DFT results

| Crystal | Case | Method | Remark | Result |
|---|---|---|---|---|
| reaction Rh(acac)(cod)* + O* → Rh(cod)* + CH3C(O)2CHC(CH3)O* on Rh(211) | acac: acetylacetonate, cod: 1,5-cyclooctadiene | harmonic transition-state theory on RPBE//rev-vdW-DF2 | a lower path, on which other bonds change too, may exist; only an estimate, as no saddle converged | log10 of the forward rate coefficient in s⁻¹ per surface site at 200 °C, for unit coverages of the reactants -9.2; log10 of the forward rate coefficient in s⁻¹ per surface site at 300 °C, for unit coverages of the reactants -5.4; log10 of the forward rate coefficient in s⁻¹ per surface site at 400 °C, for unit coverages of the reactants -2.7; log10 of the reverse rate constant in s⁻¹ at 300 °C, per site at unit coverages -4.7 |
| the reaction MoO(OH)Cl2* → MoO2Cl2* + H* on Mo(110) | - | harmonic transition-state theory on rev-vdW-DF2 | this method missed its lab check on barriers | decadic logarithm of the forward rate coefficient in s⁻¹ at 200 °C 9.3; decadic logarithm of the forward rate coefficient in s⁻¹ at 300 °C 10.0; decadic logarithm of the forward rate coefficient in s⁻¹ at 400 °C 10.5; log10 of the reverse rate constant in s⁻¹ at 300 °C, per site at unit coverages 0.1 |
| the reaction Ru(PhEt)(chd)* + O* → Ru(PhEt)* + cyclo[CH(O)CH2CH2CHCHCH]* on Ru(0001) | PhEt: ethylbenzene, chd: 1,3-cyclohexadiene | harmonic transition-state theory on rev-vdW-DF2 | this method missed its lab check on barriers; the path may rise further; only an estimate, as no saddle converged | log10 of the forward rate coefficient in s⁻¹ per surface site at 200 °C, for unit coverages of the reactants 1.4; log10 of the forward rate coefficient in s⁻¹ per surface site at 300 °C, for unit coverages of the reactants 3.4; log10 of the forward rate coefficient in s⁻¹ per surface site at 400 °C, for unit coverages of the reactants 4.7; log10 of the reverse rate constant in s⁻¹ at 300 °C, per site at unit coverages -8.1 |
| dissociation of adsorbed EtCpH into adsorbed EtCp and H on Ir(111) | EtCpH: 1-ethylcyclopentadiene | harmonic transition-state theory on r²SCAN+rVV10//rev-vdW-DF2 | the same calculation in rev-vdW-DF2 missed its lab check on barriers | decadic logarithm of the forward rate coefficient in s⁻¹ at 200 °C 8.0; decadic logarithm of the forward rate coefficient in s⁻¹ at 300 °C 8.9; decadic logarithm of the forward rate coefficient in s⁻¹ at 400 °C 9.6; log10 of the reverse rate constant in s⁻¹ at 300 °C, per site at unit coverages 3.3; log10 of the reactive sticking coefficient at 300 °C 0.0 |
| the reaction SiCl4* → SiCl3* + Cl* on Ni/Si-terminated NiSi(010) (axes b < a < c) | - | harmonic transition-state theory on rev-vdW-DF2 | this method missed its lab check on barriers | decadic logarithm of the forward rate coefficient in s⁻¹ at 200 °C 7.4; decadic logarithm of the forward rate coefficient in s⁻¹ at 300 °C 8.2; decadic logarithm of the forward rate coefficient in s⁻¹ at 400 °C 8.8; log10 of the reverse rate constant in s⁻¹ at 300 °C, per site at unit coverages -2.8; log10 of the reactive sticking coefficient at 300 °C -4.4 |
| reaction C6H6* → CHCHCHCHCHCH* on Ni(111) | - | harmonic transition-state theory on optB88-vdW//rev-vdW-DF2 | the same calculation in rev-vdW-DF2 missed its lab check on barriers | decadic logarithm of the forward rate coefficient in s⁻¹ at 200 °C 0.8; decadic logarithm of the forward rate coefficient in s⁻¹ at 300 °C 3.0; decadic logarithm of the forward rate coefficient in s⁻¹ at 400 °C 4.5; common logarithm of the rate constant of the back reaction in s⁻¹ at 300 °C 10.9; log10 of the reactive sticking coefficient at 300 °C -0.2 |
| reaction dmap* → CH3CHCH2N(CH3)CH3* + O* on Al-terminated θ-CuAl2(001) | dmap: 1-dimethylamino-2-propoxide | harmonic transition-state theory on r²SCAN+rVV10//rev-vdW-DF2 | the same calculation in rev-vdW-DF2 missed its lab check on barriers; a structure isn't fully relaxed | decadic logarithm of the forward rate coefficient in s⁻¹ at 200 °C 2.4; decadic logarithm of the forward rate coefficient in s⁻¹ at 300 °C 4.3; decadic logarithm of the forward rate coefficient in s⁻¹ at 400 °C 5.8; log10 of the reverse rate constant in s⁻¹ at 300 °C, per site at unit coverages -6.7 |
| *SiHF₃ → *SiHF₂ + *F over W(110) | - | harmonic transition-state theory on r²SCAN+rVV10//rev-vdW-DF2 | the same calculation in rev-vdW-DF2 missed its lab check on barriers; it probably has a faster way to split; the saddle is mainly another motion than the bond's breaking | decadic logarithm of the forward rate coefficient in s⁻¹ at 200 °C 10.0; decadic logarithm of the forward rate coefficient in s⁻¹ at 300 °C 10.3; decadic logarithm of the forward rate coefficient in s⁻¹ at 400 °C 10.5; log10 of the reverse rate constant in s⁻¹ at 300 °C, per site at unit coverages -1.8; log10 of the reactive sticking coefficient at 300 °C -2.3 |
| the reaction SiBr2CH3* → SiBrCH3* + Br* on Si-terminated TiSi(210) (axes b < c < a) | - | harmonic transition-state theory on rev-vdW-DF2 | this method missed its lab check on barriers | decadic logarithm of the forward rate coefficient in s⁻¹ at 200 °C 12.0; decadic logarithm of the forward rate coefficient in s⁻¹ at 300 °C 12.2; decadic logarithm of the forward rate coefficient in s⁻¹ at 400 °C 12.3; log10 of the reverse rate constant in s⁻¹ at 300 °C, per site at unit coverages 12.1 |
| decomposition of surface-bound CHNH₂ to CHNH* and H* on Ru/Si-terminated CsCl-type RuSi (110) | - | harmonic transition-state theory on RPBE//rev-vdW-DF2 | - | decadic logarithm of the forward rate coefficient in s⁻¹ at 200 °C 2.2; decadic logarithm of the forward rate coefficient in s⁻¹ at 300 °C 4.1; decadic logarithm of the forward rate coefficient in s⁻¹ at 400 °C 5.4; log10 of the reverse rate constant in s⁻¹ at 300 °C, per site at unit coverages 6.0 |
| reaction AlCpI* → Al(Cp)* + I* on Al/Sc-terminated Al3Sc(111) | - | harmonic transition-state theory on rev-vdW-DF2 | this method missed its lab check on barriers | decadic logarithm of the forward rate coefficient in s⁻¹ at 200 °C 11.6; decadic logarithm of the forward rate coefficient in s⁻¹ at 300 °C 11.7; decadic logarithm of the forward rate coefficient in s⁻¹ at 400 °C 11.8; log10 of the reverse rate constant in s⁻¹ at 300 °C, per site at unit coverages 10.2 |
| reaction AlH2(N(CH3)3)* → AlH2* + N(CH3)3* on Al-terminated γ-TiAl(110) | - | harmonic transition-state theory on rev-vdW-DF2 | this method missed its lab check on barriers | decadic logarithm of the forward rate coefficient in s⁻¹ at 200 °C 7.6; decadic logarithm of the forward rate coefficient in s⁻¹ at 300 °C 8.6; decadic logarithm of the forward rate coefficient in s⁻¹ at 400 °C 9.4; log10 of the reverse rate constant in s⁻¹ at 300 °C, per site at unit coverages 8.4 |
| the reaction Al(CH3O)Cl* → AlCl* + CH3O* on Al-terminated Al3Ta(110) | - | harmonic transition-state theory on r²SCAN+rVV10//rev-vdW-DF2 | the same calculation in rev-vdW-DF2 missed its lab check on barriers; the saddle has no imaginary mode on a rigid slab | decadic logarithm of the forward rate coefficient in s⁻¹ at 200 °C 3.9; decadic logarithm of the forward rate coefficient in s⁻¹ at 300 °C 5.4; decadic logarithm of the forward rate coefficient in s⁻¹ at 400 °C 6.5; log10 of the reverse rate constant in s⁻¹ at 300 °C, per site at unit coverages 12.8 |
| the reaction Nb(N(CH3)2)5* + H* → Nb(N(CH3)2)4* + HN(CH3)2* on Si-terminated NbSi2(10-12) | - | harmonic transition-state theory on rev-vdW-DF2 | this method missed its lab check on barriers; the saddle is only one stage's, and another may be higher; DFT didn't follow the whole path | log10 of the forward rate coefficient in s⁻¹ per surface site at 200 °C, for unit coverages of the reactants 7.2; log10 of the forward rate coefficient in s⁻¹ per surface site at 300 °C, for unit coverages of the reactants 8.1; log10 of the forward rate coefficient in s⁻¹ per surface site at 400 °C, for unit coverages of the reactants 8.8; log10 of the reverse rate constant in s⁻¹ at 300 °C, per site at unit coverages -2.9 |
| Al(C₂H₅)Cl₂* → Al(C₂H₅)Cl* + Cl* on Al/Ni-terminated NiAl(110) | - | harmonic transition-state theory on r²SCAN+rVV10//rev-vdW-DF2 | the same calculation in rev-vdW-DF2 missed its lab check on barriers; the saddle has no imaginary mode on a rigid slab | decadic logarithm of the forward rate coefficient in s⁻¹ at 200 °C 9.5; decadic logarithm of the forward rate coefficient in s⁻¹ at 300 °C 10.1; decadic logarithm of the forward rate coefficient in s⁻¹ at 400 °C 10.5; log10 of the reverse rate constant in s⁻¹ at 300 °C, per site at unit coverages 11.4; log10 of the reactive sticking coefficient at 300 °C 0.0 |
| splitting of chemisorbed MoO₂Cl₂ into adsorbed MoOCl₂ and an oxygen adatom on Si-terminated MoSi₂(112) with the tetragonal structure | - | harmonic transition-state theory on r²SCAN+rVV10//rev-vdW-DF2 | the same calculation in rev-vdW-DF2 missed its lab check on barriers | decadic logarithm of the forward rate coefficient in s⁻¹ at 200 °C 11.2; decadic logarithm of the forward rate coefficient in s⁻¹ at 300 °C 11.5; decadic logarithm of the forward rate coefficient in s⁻¹ at 400 °C 11.7; log10 of the reverse rate constant in s⁻¹ at 300 °C, per site at unit coverages 5.5; log10 of the reactive sticking coefficient at 300 °C 0.0 |